Calculated properties

Task: estimate the DFT (r2SCAN) result for Ca₂Co₂P₂N (C2/m).
Answer: magnetization 0.18 T and spin polarization of the density of states at the Fermi level -6 %

Task: estimate the r²SCAN+SOC result for C₁₆H₁₀O₄ (P2₁/c).
Answer: band gap Eg including spin-orbit coupling (r2SCAN) 1.98 eV

Task: estimate the DFT (r2SCAN) result for Ni4Cu3Zn2 (C2/m).
Answer: average Bader volume per Ni atom 11.5 Å^3, average Bader volume per Cu atom 11.2 Å^3 and average Bader volume per Zn atom 10.8 Å^3

Q: What does DFT (r2SCAN) give for BaMgCuSn2 (I-4m2)?
A: The interband ε2 at 3 eV is 12 and the interband ε2 at 5 eV is 6.0.

Q: What does DFT (r2SCAN) give for La₂ScZrO (P4/mmm)?
A: The principal component of the electric field gradient at the lanthanum site is -12.6 ×10²¹ V/m², the ηQ(La) is 0.70, the magnitude of CQ(La) is 62.6 MHz, the highest pure quadrupole resonance frequency of lanthanum is 12.7 MHz, the principal component of the electric field gradient at the scandium site is -8.24 ×10²¹ V/m² and the ηQ(Sc) is 0.00.

Task: estimate the r²SCAN+rVV10 result for Au₂SiTe₃ (Cc).
Answer: effective mass of electrons 0.60 m₀

Task: estimate the r²SCAN+rVV10 result for C₈H₁₈Cu₂I₂N₂ (P2₁/c).
Answer: principal component of the electric field gradient at the nitrogen site -7.13 ×10²¹ V/m², ηQ(N) 0.03, magnitude of CQ(N) 3.52 MHz, highest pure quadrupole resonance frequency of nitrogen 2.67 MHz, principal component of the electric field gradient at the copper site 10.4 ×10²¹ V/m² and ηQ(Cu) 0.69

Task: estimate the DFT (r2SCAN) result for Sc₂Ni₄Zn₅ (Fmmm).
Answer: ΔEf -0.29 eV/atom

Task: estimate the DFT (r2SCAN) result for Cs3GeF7 (P4/mbm).
Answer: ab-plane hole mass 2.1 m₀

Q: What does r²SCAN+rVV10 shifted to the HSE06 gap give for HgRuCl6 (C2/m)?
A: The n (λ = 589 nm, E at 5° to b) is 2.27, the n at 589 nm along the indicatrix axis 50° from the crystallographic c axis is 2.47 and the 589 nm refractive index along an indicatrix axis inclined at 31° to a is 2.67.

Task: estimate the r²SCAN+rVV10 shifted to the HSE06 gap result for InIBr (C2).
Answer: direct-transition absorption onset at α = 1 × 10⁴ cm⁻¹ 3.22 eV, calculated absorption onset relative to the band gap 0.40 eV, direct-transition absorption onset at α = 10 × 10⁴ cm⁻¹ 3.37 eV, direct absorption coefficient at 589 nm 0.00 per μm and photovoltaic efficiency limit of a 0.5 μm film from direct optical transitions 2.3 %

Q: What does DFT (r2SCAN) give for MgGa6Al3 (P21/m)?
A: The compression modulus is 63 GPa.

Task: estimate the DFT (r2SCAN) result for Au₂MnAl (P4/mmm) (remark: metallic, and in good metals electrons carry most of the heat).
Answer: B/G ratio 3.33, vl 3.90 km/s, shear wave velocity 1.81 km/s, mean sound speed 2.03 km/s, TD 240 K and glass limit of κ_lat 0.66 W/m·K

Q: What does DFT (r2SCAN) give for Zr₆Rh₇Ga₁₆ (Fm3̄m)?
A: The mass per unit volume is 8.50 g/cc.

Q: What does r²SCAN+rVV10 give for Na₃Sc₃SnSe₈ (R3̄m)?
A: The distance between the nearest scandium and selenium atoms is 2.71 Å, the distance between the nearest tin and selenium atoms is 2.72 Å and the distance between the nearest sodium and selenium atoms is 2.95 Å.

Q: What does hybrid DFT (HSE06) give for C12H16O6 (P-1)?
A: The calculated band gap is 6.64 eV.

Task: estimate the r²SCAN+rVV10 result for Ba₁₄Cu₂In₄N₇ (P2/m).
Answer: Fermi-level density of states 0.15 per eV per atom

Task: estimate the DFT (r2SCAN) result for SrAu₂ZnGa₂ (P3̄m1).
Answer: number of 4p electrons per gallium atom in filled states 2.8 and occupied Ga 4p band centre relative to EF -3.11 eV

Task: estimate the r²SCAN+U result for SnVO₄ (I4₁md).
Answer: in-plane electron effective mass m*ab 4.0 m₀ and c-axis electron effective mass 7.0 m₀

Q: What does DFT (r2SCAN) give for Y₄Cu₂AgAl (R3̄m)?
A: The principal component of the electric field gradient at the copper site is 0.14 ×10²¹ V/m², the ηQ(Cu) is 0.00, the magnitude of CQ(Cu) is 0.770 MHz, the highest pure quadrupole resonance frequency of copper is 0.385 MHz, the principal component of the electric field gradient at the silver site is 0.03 ×10²¹ V/m² and the principal component of the electric field gradient at the aluminum site is -0.54 ×10²¹ V/m².

Q: What does r²SCAN+SOC give for RbKMg2Bi2 (P4mm)?
A: The band gap Eg including spin-orbit coupling (r2SCAN) is 0.40 eV.

Task: estimate the DFT (r2SCAN) result for Sr₃Ag₄Ge₄ (Immm).
Answer: avg. Bader charge (Sr) 1.42 e, avg. Bader charge (Ag) -0.45 e and avg. Bader charge (Ge) -0.61 e

Task: estimate the r²SCAN+rVV10 result for CrVS4 (P-6m2).
Answer: total magnetic moment per atom 0.17 Bohr magnetons per atom

Q: What does r²SCAN+rVV10 give for C₁₆H₁₅N₃ (P1̄)?
A: The 44 component of the elastic stiffness tensor in Voigt notation is 3.6 GPa, the 55 component of the elastic stiffness tensor in Voigt notation is 8.7 GPa, the 66 component of the elastic stiffness tensor in Voigt notation is 4.1 GPa, the 14 component of the elastic stiffness tensor in Voigt notation is -1.0 GPa, the 15 component of the elastic stiffness tensor in Voigt notation is 6.1 GPa and the 16 component of the elastic stiffness tensor in Voigt notation is 1.5 GPa.

Task: estimate the DFT (r2SCAN) result for BaScMg₂ (P4/mmm).
Answer: reflectivity at 450 nm 50 %, reflectivity at 550 nm 54 %, reflectivity at 633 nm 56 % and reflectivity at 650 nm 57 %

Q: What does r²SCAN+rVV10 give for CaAgBi₂ (P4/nmm)?
A: The daylight transmittance of a 10 nm film is 58 %, the width of the energy range where the principal components of Re ε differ in sign is 0.00 eV and the mean imaginary dielectric constant ε₂ due to interband transitions at wavelengths of 800 to 2500 nm is 44.

Q: What does DFT (r2SCAN) give for LaTa₄Ge₂ (Cmmm)?
A: The number of 5d electrons per lanthanum atom in filled states is 2.3, the occupied La 5d band centre relative to EF is -2.42 eV, the number of 4f electrons per lanthanum atom in filled states is 0.2, the occupied La 4f band centre relative to EF is -1.70 eV, the number of 5d electrons per tantalum atom in filled states is 4.0 and the occupied Ta 5d band centre relative to EF is -1.92 eV.

Q: What does hybrid DFT (HSE06) give for DyOF (R3̄m) (remark: 4f levels left out)?
A: The calculated band gap is 6.66 eV.

Task: estimate the DFT (r2SCAN) result for Y₂Pt₆ZnB (R3̄m).
Answer: Fermi-level density of states 0.34 per eV per atom

Task: estimate the DFT (r2SCAN) result for ScZr₂Al (I4/mmm).
Answer: average Bader volume per Sc atom 13.6 Å^3, average Bader volume per Zr atom 22.1 Å^3 and average Bader volume per Al atom 26.9 Å^3

Q: What does r²SCAN shifted to the HSE06 gap give for BaOsF6 (R-3)?
A: The refractive index perpendicular to the c axis at 589 nm is 1.71 and the index of refraction for c-polarized light (589 nm) is 1.74.

Q: What does r²SCAN shifted to the HSE06 gap give for ZnS (P3m1)?
A: The direct-transition absorption onset at α = 1 × 10⁴ cm⁻¹ is 3.41 eV, the calculated absorption onset relative to the band gap is 0.03 eV, the direct-transition absorption onset at α = 10 × 10⁴ cm⁻¹ is 4.58 eV, the direct absorption coefficient at 589 nm is 0.00 per μm and the photovoltaic efficiency limit of a 0.5 μm film from direct optical transitions is 1.6 %.